First-principles data

At the r2SCAN+rVV10 level, C12H12Cl4N2Pt [P-1] shows an electron effective mass m* of 2.40 m₀.